DFT results

formula; symmetry; theory; remark; hole eff. mass (directional harmonic avg.) [mₑ]
YScCu2O4; P-3m1; r²SCAN+rVV10; doubtful; 4.661